amorphous HfO2 film on amorphous In3GaZn2O8, Zn atom (bonded to 4 O at 1.89 to 1.99 Å; 2.2 Å from the defect's centre; 5.0 Å into the amorphous In3GaZn2O8 from the interface) at interstitial H (charge +1; 3.2 Å into the amorphous In3GaZn2O8 from the interface) in a stack
functional: PBEsol ΔSCF on HSE06 geometries
remark: atoms' shifts narrowly missed their lab check; one small model of the interface
E_B − ⟨E_B⟩ for Zn 2p (average taken inside the amorphous In3GaZn2O8 without the defect): 0.01 eV
initial-state contribution to the Zn 2p core-level shift relative to the mean line position inside defect-free amorphous In3GaZn2O8: 0.12 eV
Zn 2p final-state shift, referenced to the mean peak position in the interior of the pristine amorphous In3GaZn2O8: -0.11 eV

MgO (Fm-3m), Al on Mg's site next to F on O's site, charge 0, atom: Al with 5 O at 1.92 to 2.22 Å, part of the defect
functional: PBEsol ΔSCF on r2SCAN geometries
remark: such values missed their lab check, which had only other elements
Al 2p core-level shift with respect to Al_Mg in the +1 charge state: -2.11 eV

single Ge adatom on clean NiAl(110)
functional: r2SCAN+rVV10
nearest-neighbour distance to Ni at the saddle point for the most facile hop: 2.24 Å
adatom z coordinate at the saddle point of the easiest hop, with the clean surface's topmost atom at z = 0: 1.91 Å
Bader charge at the transition state of the lowest-barrier hop: -0.13 e
absolute value of the Hirshfeld-projected spin moment on the adatom, easiest-hop TS: 0.00 μ_B

Pd2Si (P-62m), Mn_i
functional: optB86b-vdW on r2SCAN geometries
remark: not checked against measurements
solution energy of Mn relative to bulk Mn: 0.87 eV